{"compound": "Ga2AlPSb2", "space_group": "I-4m2, tetragonal", "system": "neutral V(Al), 30-atom cell, chemical potentials of the pure elements", "method": "DFT-LDA", "remark": "doubtful: it includes the strain energy of another functional's geometry", "formation energy [eV]": 2.3}
{"compound": "Zr7In", "space_group": "Fm-3m", "system": "neutral Zr-on-In antisite, 32-atom cell, In-rich", "method": "r2SCAN meta-GGA", "formation energy [eV]": 1.1}
{"compound": "CsAgZrF6", "space_group": "P312, trigonal", "system": "neutral F(i), 27-atom cell, chemical potentials of the pure elements", "method": "r2SCAN meta-GGA", "formation energy [eV]": -1.4}
{"compound": "GaAlAsSb", "space_group": "P1", "system": "neutral As-on-Al antisite (site 1 of 3), 36-atom cell, from the pure elements", "method": "r2SCAN meta-GGA", "formation energy [eV]": 2.2}
{"compound": "LaPt2Ag3", "space_group": "P6/mmm, hexagonal", "system": "neutral Ag(Pt), 36-atom cell, chemical potentials of the pure elements", "method": "TM", "remark": "doubtful: it includes the strain energy of another functional's geometry", "formation energy [eV]": 0.5}
{"compound": "CdZn5Te6", "space_group": "P3m1", "system": "neutral Te vacancy (site 5 of 6), 36-atom cell, from the pure elements", "method": "PET-OMat-S (machine-learned potential)", "formation energy [eV]": 2.8}
{"compound": "Sc3Si5", "space_group": "P31m, trigonal", "system": "neutral H(i), scandium-rich, 24 atoms/cell", "method": "MACE-MPA-0 (machine-learned potential)", "formation energy [eV]": 0.2}
{"compound": "In2GaAs3", "space_group": "P21", "system": "neutral Ga-on-In antisite (site 1 of 2), 24-atom cell, from the pure elements", "method": "r2SCAN meta-GGA", "formation energy [eV]": 0.0}
{"compound": "CsBiSTe", "space_group": "R3m, rhombohedral", "system": "neutral V(Cs), 28-atom cell, chemical potentials of the pure elements", "method": "vdW-DF2", "formation energy [eV]": 3.0}
{"compound": "Zr5C3N2", "space_group": "R-3m, rhombohedral", "system": "neutral H(i), 40-atom cell, chemical potentials of the pure elements", "method": "PET-MAD-S 1.6 (machine-learned potential)", "formation energy [eV]": 1.0}
{"compound": "Ge8S3Se4Te", "space_group": "Pm, monoclinic", "system": "neutral V(Ge) (site 4 of 8), 32-atom cell, chemical potentials of the pure elements", "method": "r²SCAN+rVV10", "formation energy [eV]": 0.9}
{"compound": "ScNi4As2", "space_group": "P42/mnm", "system": "neutral As vacancy, 28-atom cell, from the pure elements", "method": "r²SCAN-L", "remark": "doubtful: it includes the strain energy of another functional's geometry", "formation energy [eV]": 2.5}
{"compound": "Hf3Cu2Zn3", "space_group": "P-62m", "system": "neutral Cu vacancy, 24-atom cell, from the pure elements", "method": "MACE-MPA-0 (machine-learned potential)", "remark": "doubtful: it relaxed to a cell whose proportions differ from the given one's by over 8%", "formation energy [eV]": 0.7}
{"compound": "NbVCo2Ge2", "space_group": "Pm, monoclinic", "system": "neutral vanadium-on-niobium antisite (site 4 of 4), 48-atom cell, chemical potentials of the pure elements", "method": "rVV10", "remark": "doubtful: it includes the strain energy of another functional's geometry", "formation energy [eV]": 0.0}
{"compound": "Cs2ScAgF6", "space_group": "Fm-3m, cubic", "system": "neutral Ag(i), 40-atom cell, chemical potentials of the pure elements", "method": "HSE06 hybrid DFT", "remark": "doubtful: it includes the strain energy of another functional's geometry", "formation energy [eV]": 4.7}
{"compound": "In2Ga5P2As5", "space_group": "Imm2", "system": "neutral In vacancy (next to 4 As), 28-atom cell, from the pure elements", "method": "r²SCAN+SOC", "remark": "doubtful: it includes the strain energy of another functional's geometry", "formation energy [eV]": 3.5}